DFT results

[DFT (r2SCAN)] AcAs2O6Cl [#15]: electrons per atom (filled shells, As 4p) = 1.2, band centre from the valence band top (filled shells, As 4p) = -4.82 eV, electrons per atom (filled shells, O 2p) = 4.9, band centre from the valence band top (filled shells, O 2p) = -2.29 eV, electrons per atom (filled shells, Cl 3p) = 5.3, band centre from the valence band top (filled shells, Cl 3p) = -0.87 eV
[DFT (r2SCAN)] Sr4MgIn [P4/mmm]: electrons per atom (filled shells, In 5s) = 1.7, band centre from the Fermi level (filled shells, In 5s) = -5.08 eV, electrons per atom (filled shells, In 5p) = 3.1, band centre from the Fermi level (filled shells, In 5p) = -1.10 eV
[DFT (r2SCAN)] Ta4VW3 [#47]: electrons per atom (filled shells, Ta 5d) = 4.0, band centre from the Fermi level (filled shells, Ta 5d) = -2.12 eV, electrons per atom (filled shells, V 3d) = 3.8, band centre from the Fermi level (filled shells, V 3d) = -1.56 eV, electrons per atom (filled shells, W 5d) = 5.0, band centre from the Fermi level (filled shells, W 5d) = -2.05 eV
[DFT (r2SCAN)] LaY2Ni4In2 [#12]: electrons per atom (filled shells, Ni 3d) = 8.9, band centre from the Fermi level (filled shells, Ni 3d) = -1.81 eV, electrons per atom (filled shells, In 5s) = 1.2, band centre from the Fermi level (filled shells, In 5s) = -6.34 eV, electrons per atom (filled shells, In 5p) = 2.5, band centre from the Fermi level (filled shells, In 5p) = -2.54 eV
[DFT (r2SCAN)] PbTi2O5 [#59]: electrons per atom (filled shells, Pb 6s) = 1.9, band centre from the valence band top (filled shells, Pb 6s) = -5.11 eV, electrons per atom (filled shells, Pb 6p) = 0.8, band centre from the valence band top (filled shells, Pb 6p) = -3.36 eV, electrons per atom (filled shells, Ti 3d) = 2.0, band centre from the valence band top (filled shells, Ti 3d) = -3.22 eV
[DFT (r2SCAN)] Ba2RhIn [#38]: electrons per atom (filled shells, In 5p) = 2.7, band centre from the Fermi level (filled shells, In 5p) = -1.65 eV
[r2SCAN+rVV10] Y6AlTe3Se2 [#12]: electrons per atom (filled shells, Te 5p) = 4.5, band centre from the Fermi level (filled shells, Te 5p) = -4.20 eV, electrons per atom (filled shells, Se 4p) = 4.6, band centre from the Fermi level (filled shells, Se 4p) = -5.15 eV
[DFT (r2SCAN)] Lu3Co [#62]: electrons per atom (filled shells, Lu 5d) = 2.1, band centre from the Fermi level (filled shells, Lu 5d) = -1.65 eV, electrons per atom (filled shells, Lu 4f) = 14, band centre from the Fermi level (filled shells, Lu 4f) = -4.80 eV, electrons per atom (filled shells, Co 3d) = 8.0, band centre from the Fermi level (filled shells, Co 3d) = -1.63 eV
[DFT (r2SCAN)] DyPt2Si2 [#139]: electrons per atom (filled shells, Dy 5d) = 2.2, band centre from the Fermi level (filled shells, Dy 5d) = -3.09 eV, electrons per atom (filled shells, Pt 5d) = 9.0, band centre from the Fermi level (filled shells, Pt 5d) = -4.38 eV, electrons per atom (filled shells, Si 3p) = 2.9, band centre from the Fermi level (filled shells, Si 3p) = -4.50 eV
[r2SCAN+rVV10] FeInO [#123]: electrons per atom (filled shells, Fe 3d) = 6.2, band centre from the Fermi level (filled shells, Fe 3d) = -4.05 eV, electrons per atom (filled shells, In 5s) = 1.2, band centre from the Fermi level (filled shells, In 5s) = -5.49 eV, electrons per atom (filled shells, In 5p) = 1.8, band centre from the Fermi level (filled shells, In 5p) = -3.29 eV
[DFT (r2SCAN)] Sc4Ti2Ga3N3 [#15]: electrons per atom (filled shells, Sc 3d) = 1.7, band centre from the Fermi level (filled shells, Sc 3d) = -2.50 eV, electrons per atom (filled shells, Ti 3d) = 2.6, band centre from the Fermi level (filled shells, Ti 3d) = -2.35 eV, electrons per atom (filled shells, Ga 4s) = 1.2, band centre from the Fermi level (filled shells, Ga 4s) = -6.06 eV
[r2SCAN+rVV10] C7NBrF4 [#33]: electrons per atom (filled shells, F 2p) = 5.2, band centre from the valence band top (filled shells, F 2p) = -5.96 eV
[DFT (r2SCAN)] Li2O2 [Immm]: electrons per atom (filled shells, O 2p) = 4.7, band centre from the valence band top (filled shells, O 2p) = -3.72 eV
[r2SCAN+rVV10] Eu3Bi4S9 [#62]: electrons per atom (filled shells, S 3p) = 4.7, band centre from the Fermi level (filled shells, S 3p) = -3.77 eV
[DFT (r2SCAN)] Mg2NiIn [#123]: electrons per atom (filled shells, Ni 3d) = 9.1, band centre from the Fermi level (filled shells, Ni 3d) = -1.65 eV, electrons per atom (filled shells, In 5s) = 1.4, band centre from the Fermi level (filled shells, In 5s) = -5.60 eV, electrons per atom (filled shells, In 5p) = 2.8, band centre from the Fermi level (filled shells, In 5p) = -3.17 eV
[DFT (r2SCAN)] CaAgAl [#187]: electrons per atom (filled shells, Ag 4d) = 9.8, band centre from the Fermi level (filled shells, Ag 4d) = -5.08 eV, electrons per atom (filled shells, Al 3p) = 2.9, band centre from the Fermi level (filled shells, Al 3p) = -1.66 eV
[DFT (r2SCAN)] Sr2Mg6Ga3 [#189]: electrons per atom (filled shells, Ga 4s) = 1.7, band centre from the Fermi level (filled shells, Ga 4s) = -5.95 eV, electrons per atom (filled shells, Ga 4p) = 3.6, band centre from the Fermi level (filled shells, Ga 4p) = -1.49 eV
[r2SCAN+rVV10] Rb3Tm2BiS6 [#12]: electrons per atom (filled shells, Rb 4p) = 6.0, band centre from the valence band top (filled shells, Rb 4p) = -10.37 eV, electrons per atom (filled shells, Tm 5d) = 1.8, electrons per atom (filled shells, Bi 6s) = 2.0, band centre from the valence band top (filled shells, Bi 6s) = -9.34 eV, electrons per atom (filled shells, Bi 6p) = 2.1
[DFT (r2SCAN)] MnPdRh2S8 [#10]: electrons per atom (filled shells, Mn 3d) = 5.3, band centre from the Fermi level (filled shells, Mn 3d) = -3.47 eV, electrons per atom (filled shells, Pd 4d) = 9.0, band centre from the Fermi level (filled shells, Pd 4d) = -3.34 eV, electrons per atom (filled shells, Rh 4d) = 8.0, band centre from the Fermi level (filled shells, Rh 4d) = -3.37 eV
[DFT (r2SCAN)] Sr2NiPt4Sb3 [#115]: electrons per atom (filled shells, Ni 3d) = 8.8, band centre from the Fermi level (filled shells, Ni 3d) = -1.75 eV, electrons per atom (filled shells, Pt 5d) = 9.2, band centre from the Fermi level (filled shells, Pt 5d) = -3.53 eV, electrons per atom (filled shells, Sb 5s) = 1.6, band centre from the Fermi level (filled shells, Sb 5s) = -10.25 eV
[DFT (r2SCAN)] Ni6Cu5Sn [Cmmm]: electrons per atom (filled shells, Ni 3d) = 9.0, band centre from the Fermi level (filled shells, Ni 3d) = -1.50 eV, electrons per atom (filled shells, Cu 3d) = 9.7, band centre from the Fermi level (filled shells, Cu 3d) = -2.90 eV, electrons per atom (filled shells, Sn 5s) = 1.4, band centre from the Fermi level (filled shells, Sn 5s) = -8.65 eV
[r2SCAN+rVV10] Cs2TlLaBr6 [#14]: electrons per atom (filled shells, Cs 5p) = 6.0, band centre from the valence band top (filled shells, Cs 5p) = -6.94 eV, electrons per atom (filled shells, Tl 6s) = 1.9, band centre from the valence band top (filled shells, Tl 6s) = -3.23 eV, electrons per atom (filled shells, Tl 6p) = 0.8, electrons per atom (filled shells, La 5d) = 1.6
[DFT (r2SCAN)] MnRhPtZn [F-43m]: electrons per atom (filled shells, Zn 3d) = 10, band centre from the Fermi level (filled shells, Zn 3d) = -7.09 eV
[r2SCAN+rVV10] C12H19NO2 [#9]: electrons per atom (filled shells, C 2p) = 2.9, band centre from the valence band top (filled shells, C 2p) = -4.48 eV, electrons per atom (filled shells, H 1s) = 0.7, band centre from the valence band top (filled shells, H 1s) = -4.78 eV, electrons per atom (filled shells, O 2p) = 4.8, band centre from the valence band top (filled shells, O 2p) = -2.97 eV
[r2SCAN+rVV10] KNa3Au2Bi2 [#6]: electrons per atom (filled shells, K 3p) = 6.0, band centre from the valence band top (filled shells, K 3p) = -14.49 eV, electrons per atom (filled shells, Au 5d) = 9.8, band centre from the valence band top (filled shells, Au 5d) = -3.82 eV, electrons per atom (filled shells, Bi 6s) = 1.8, band centre from the valence band top (filled shells, Bi 6s) = -10.43 eV
[DFT (r2SCAN)] KCaNb2O6F [#74]: electrons per atom (filled shells, K 3p) = 6.0, band centre from the valence band top (filled shells, K 3p) = -10.69 eV, electrons per atom (filled shells, Nb 4d) = 2.5, band centre from the valence band top (filled shells, Nb 4d) = -3.40 eV, electrons per atom (filled shells, O 2p) = 4.9, band centre from the valence band top (filled shells, O 2p) = -1.97 eV
[DFT (r2SCAN)] VSb2 [I4/mcm]: electrons per atom (filled shells, V 3d) = 4.0, band centre from the Fermi level (filled shells, V 3d) = -2.00 eV, electrons per atom (filled shells, Sb 5s) = 1.7, band centre from the Fermi level (filled shells, Sb 5s) = -9.73 eV, electrons per atom (filled shells, Sb 5p) = 3.4, band centre from the Fermi level (filled shells, Sb 5p) = -3.64 eV
[DFT (r2SCAN)] Ho5Co2Bi [#140]: electrons per atom (filled shells, Bi 6p) = 3.8, band centre from the Fermi level (filled shells, Bi 6p) = -3.00 eV
[DFT (r2SCAN)] PtInTeO6 [#102]: electrons per atom (filled shells, Pt 5d) = 7.6, band centre from the Fermi level (filled shells, Pt 5d) = -4.63 eV, electrons per atom (filled shells, In 5s) = 0.5, band centre from the Fermi level (filled shells, In 5s) = -7.22 eV, electrons per atom (filled shells, In 5p) = 0.7, band centre from the Fermi level (filled shells, In 5p) = -5.74 eV
[DFT (r2SCAN)] GeO2 (germanium(IV) oxide) [#33]: electrons per atom (filled shells, Ge 4s) = 0.5, band centre from the valence band top (filled shells, Ge 4s) = -7.05 eV, electrons per atom (filled shells, Ge 4p) = 0.9, band centre from the valence band top (filled shells, Ge 4p) = -3.60 eV, electrons per atom (filled shells, O 2p) = 5.0, band centre from the valence band top (filled shells, O 2p) = -1.79 eV
[DFT (r2SCAN)] Li3Ca2PaSe6 [#12]: electrons per atom (filled shells, Pa 6d) = 2.8, electrons per atom (filled shells, Pa 5f) = 1.7, band centre from the valence band top (filled shells, Pa 5f) = -0.74 eV, electrons per atom (filled shells, Se 4p) = 4.9, band centre from the valence band top (filled shells, Se 4p) = -1.34 eV
[DFT (r2SCAN)] ScAu4In [C2/m]: electrons per atom (filled shells, In 5p) = 2.4, band centre from the Fermi level (filled shells, In 5p) = -3.93 eV